First-principles data

[DFT (PBE)] AsGa2InLi2 (P3m1, No. 156), Ge_{Ga} (next to 1 As, 3 In and 3 Li), substitution level 1/12 (remark: doubtful: it includes the strain energy of another functional's geometry): energy of substitution = 0.27 eV
[DFT (PBE)] rocksalt hafnium mononitride, P_{N}, substitution level 1/16: energy of substitution = 3.26 eV
[r2SCAN+D3(BJ)] In3GaTeSe3 (P3m1), I substituting for Se (site 1 of 3), 1 in 12 (remark: doubtful): energy of substitution = 0.86 eV
[DFT-LDA] monoclinic hafnia, Bi_{Hf}, substitution level 1/8 (remark: doubtful: it includes the strain energy of another functional's geometry): energy of substitution = 9.34 eV
[DFT-LDA] BrCd2Cl3 (P3m1, No. 156), Se_{Br}, substitution level 1/4 (remark: doubtful: it includes the strain energy of another functional's geometry): energy of substitution = 2.47 eV
[DFT (PBE)] HfN6Zr5 (P-1, No. 2), Ti_{Zr} (site 2 of 3), substitution level 1/10 (remark: doubtful: it includes the strain energy of another functional's geometry): energy of substitution = 0.40 eV
[AM05] AlAs3GaIn (Pm, No. 6), Zn_{Al} (site 1 of 2), substitution level 1/4 (remark: doubtful: it includes the strain energy of another functional's geometry): energy of substitution = 0.90 eV
[r2SCAN meta-GGA] AlAsGaSb (R3m, No. 160), Ge_{Al}, substitution level 1/7: energy of substitution = 1.78 eV
[r2SCAN+rVV10] tin(IV) sulfide (SnS2) (I41/amd, No. 141), Al_{Sn}, substitution level 1/8 (remark: doubtful: it includes the strain energy of another functional's geometry): energy of substitution = -0.40 eV
[DFT (PBE)] GeSi5 (P-1), Al substituting for Ge, 1 in 4 (remark: doubtful): energy of substitution = 0.72 eV
[LAK] tantalum phosphide (TaP) (I41md, No. 109), Nb_{Ta}, substitution level 1/18 (remark: doubtful: it includes the strain energy of another functional's geometry): energy of substitution = -0.22 eV
[MACE-MPA-0 (machine-learned potential)] SnGeSeTe (R3m), Sb substituting for Te, 1 in 7: energy of substitution = 0.74 eV
[vdW-DF-C09] Cd3ZnSe4 (P-43m), S substituting for Se, 1 in 16 (remark: doubtful: it includes the strain energy of another functional's geometry): energy of substitution = -0.62 eV
[DFT (PBE)] NbS8Ta3, Se_{S} (next to 1 Nb and 2 Ta) in a sheet, substitution level 1/24 (remark: doubtful: it includes the strain energy of another functional's geometry): energy of substitution = 0.34 eV
[SevenNet-l3i5 (machine-learned potential)] NbS2Sn (P63/mmc, No. 194), Mn_{Sn}, substitution level 1/8: energy of substitution = 0.93 eV
[DFT (PBEsol)] C4Nb3Zr (R-3m, No. 166), W_{Zr}, substitution level 1/4: energy of substitution = 2.13 eV
[r2SCAN meta-GGA] CGe2Si2Sn (P3m1, No. 156), Bi_{Ge} (3-fold site), 1 in every 8, with -2% equibiaxial strain parallel to (0001) in the ordered crystal's frame: energy of substitution = 2.24 eV
[PET-MAD-S 1.6 (machine-learned potential)] PtS2Se4Sn2 (Cm, No. 8), Cl_{S} (next to 2 Pt and 1 Sn), substitution level 1/6 (remark: doubtful: it includes the strain energy of another functional's geometry): energy of substitution = -0.09 eV
[MACE-MPA-0 (machine-learned potential)] MgS3Zn2 (P3m1, No. 156), Se_{S} (site 5 of 6), substitution level 1/24: energy of substitution = 0.52 eV
[DFT (PBE)] N8Si3Zr3 (R3, No. 146), O_{N} (next to 3 Si), substitution level 1/16 (remark: doubtful: it includes the strain energy of another functional's geometry): energy of substitution = -0.57 eV
[DFT (PBE)] RuRhAgAl (F-43m), Fe substituting for Ru, 1 in 8: energy of substitution = -0.30 eV
[DFT (PBE)] brucite-type CdH2O2, Ag_{Cd}, 1 in every 6, with +1% equibiaxial strain parallel to (0001) in the ordered crystal's frame (remark: doubtful: it includes the strain energy of another functional's geometry): energy of substitution = 2.80 eV
[AM05] palladium silicide (Pd2Si) (Fm-3m, No. 225), Au_{Pd}, substitution level 1/16 (remark: doubtful: it includes the strain energy of another functional's geometry): energy of substitution = 1.18 eV
[rev-vdW-DF2] 2H-molybdenum diselenide, Cr_{Mo}, substitution level 1/8 (remark: doubtful): energy of substitution = 0.76 eV